DFT results

HSE06 on r2SCAN geometries gives an O atom (bonded to 3 In and 1 Ga at 1.89 to 2.38 Å) in amorphous InGaZnO4 (cooled at 270 K/ps) (defect-free, quenched sample 6) (remark: such values missed their lab check; a learned potential made the glass) a C_Q(¹⁷O) of -2.49 MHz.